DFT results

BaCaCoN$_2$ in C2/m, monoclinic by MACE-MPA-0 (machine-learned potential) → Hill shear modulus 21.26 GPa, E$_{Hill}$ 55.27 GPa, Poisson's ratio (Hill) 0.300